Calculated properties

At the r2SCAN+rVV10 with HSE06 band edges level, F-43m CdSe(110) on I-42m Cu2ZnGeS4(110) shows a VBM of CdSe relative to Cu2ZnGeS4 of -0.0568 eV and a CBM of CdSe relative to Cu2ZnGeS4 of -0.328 eV.
At the r2SCAN+rVV10 with HSE06 band edges level, a cubic CdS(110)/B1 NaI(100) stack shows a VBM of CdS relative to NaI of -0.236 eV and a CBM of CdS relative to NaI of -2.59 eV.
At the r2SCAN+rVV10 with HSE06 band edges level, a tetragonal NaMgAs(001)/rhombohedral CsGeI3(11-20) stack shows a VBM of NaMgAs relative to CsGeI3 of 0.949 eV and a CBM of NaMgAs relative to CsGeI3 of 1.64 eV.
According to r2SCAN+rVV10 with HSE06 band edges, a trigonal Hf2N2S(01-11)/tetragonal ZrO2(100) stack, lattice match 3 has a VBM of Hf2N2S relative to ZrO2 of 3.00 eV and a CBM of Hf2N2S relative to ZrO2 of -0.938 eV.
According to r2SCAN+rVV10 with HSE06 band edges, a rhombohedral LaCuO2(01-12)/cubic BaZrO3(100) stack has a VBM of LaCuO2 relative to BaZrO3 of 1.07 eV and a CBM of LaCuO2 relative to BaZrO3 of 0.209 eV.
At the r2SCAN+rVV10 with HSE06 band edges level, P21 HfZrO4(001) [ferroelectric hafnia (100)] on P63mc ZnO(10-10), fit 2 shows a VBM of HfZrO4 relative to ZnO of -1.18 eV and a CBM of HfZrO4 relative to ZnO of 2.02 eV.
According to r2SCAN+rVV10 with HSE06 band edges, an orthorhombic ScAlN2(100) [wurtzite (11-20)]/rhombohedral CaCO3(10-11) stack has a VBM of ScAlN2 relative to CaCO3 of 1.93 eV and a CBM of ScAlN2 relative to CaCO3 of -0.995 eV.
At the r2SCAN+rVV10 with HSE06 band edges level, an orthorhombic Ge2ON2(110)/cubic Si(110) stack shows a VBM of Ge2ON2 relative to Si of -2.51 eV and a CBM of Ge2ON2 relative to Si of 0.832 eV.
At the r2SCAN+rVV10 with HSE06 band edges level, a cubic CeO2(110)/orthorhombic La3TaO7(001) stack, lattice match 2 shows a VBM of CeO2 relative to La3TaO7 of -0.634 eV and a CBM of CeO2 relative to La3TaO7 of -2.08 eV.
At the r2SCAN+rVV10 with HSE06 band edges level, a rhombohedral RbTbSe2(10-14)/cuprite Cu2O(110) stack (remark: 4f levels left out) shows a VBM of RbTbSe2 relative to Cu2O of -0.351 eV and a CBM of RbTbSe2 relative to Cu2O of 0.235 eV.
At the r2SCAN+rVV10 with HSE06 band edges level, an orthorhombic GeS(100)/hexagonal WSe2(0001) stack shows a VBM of GeS relative to WSe2 of -0.0145 eV and a CBM of GeS relative to WSe2 of 0.259 eV.
According to r2SCAN+rVV10 with HSE06 band edges, Fm-3m Na2Te(110) on I-42d CuGaS2(110) has a VBM of Na2Te relative to CuGaS2 of -0.721 eV and a CBM of Na2Te relative to CuGaS2 of -0.185 eV.
According to r2SCAN+rVV10 with HSE06 band edges, Fd-3m Si(111) on R-3m Bi2Te2S(0001) has a VBM of Si relative to Bi2Te2S of 0.562 eV and a CBM of Si relative to Bi2Te2S of 1.44 eV.
According to r2SCAN+rVV10 with HSE06 band edges, a rock-salt LiF(100)/cubic Li2S(111) stack has a VBM of LiF relative to Li2S of -4.61 eV and a CBM of LiF relative to Li2S of 2.92 eV.
At the r2SCAN+rVV10 with HSE06 band edges level, a rock-salt KF(100)/cubic SrZrO3(100) stack shows a VBM of KF relative to SrZrO3 of -4.35 eV and a CBM of KF relative to SrZrO3 of -0.803 eV.
At the r2SCAN+rVV10 with HSE06 band edges level, a tetragonal BaWO4(112)/cubic Si(100) stack, lattice match 3 shows a VBM of BaWO4 relative to Si of -4.78 eV and a CBM of BaWO4 relative to Si of 0.321 eV.
According to r2SCAN+rVV10 with HSE06 band edges, an orthorhombic YAlO3(100)/rhombohedral RbSmO2(10-14) stack, lattice match 2 (remark: 4f levels left out) has a VBM of YAlO3 relative to RbSmO2 of -1.22 eV and a CBM of YAlO3 relative to RbSmO2 of 1.25 eV.
At the r2SCAN+rVV10 with HSE06 band edges level, a half-Heusler NbFeSb(100)/tetragonal Pb2ZrTiO6(110) [perovskite (100)] stack shows a VBM of NbFeSb relative to Pb2ZrTiO6 of 2.17 eV.
At the r2SCAN+rVV10 with HSE06 band edges level, I41/amd Mg2NF(001) on P4mm BaTiO3(100) shows a VBM of Mg2NF relative to BaTiO3 of 0.855 eV and a CBM of Mg2NF relative to BaTiO3 of 1.24 eV.
According to r2SCAN+rVV10 with HSE06 band edges, Fm-3m PbSe(110) on Fd-3m La2Zr2O7(110) has a VBM of PbSe relative to La2Zr2O7 of 2.60 eV and a CBM of PbSe relative to La2Zr2O7 of -2.64 eV.
At the r2SCAN+rVV10 with HSE06 band edges level, a cubic Ca3SnO(110)/hexagonal CdSe(11-20) stack shows a VBM of Ca3SnO relative to CdSe of 2.03 eV and a CBM of Ca3SnO relative to CdSe of 0.809 eV.
According to r2SCAN+rVV10 with HSE06 band edges, P63mc ZnS(0001)A on P-3m1 La2O3(0001) has a VBM of ZnS relative to La2O3 of 1.24 eV and a CBM of ZnS relative to La2O3 of -0.589 eV.
According to r2SCAN+rVV10 with HSE06 band edges, a tetragonal AgLaOS(001)/tetragonal CaO2(001) stack has a VBM of AgLaOS relative to CaO2 of 2.01 eV and a CBM of AgLaOS relative to CaO2 of -0.703 eV.
According to r2SCAN+rVV10 with HSE06 band edges, an orthorhombic Gd3NbO7(010)/cubic Si(100) stack (remark: 4f levels left out) has a VBM of Gd3NbO7 relative to Si of -2.83 eV and a CBM of Gd3NbO7 relative to Si of 0.318 eV.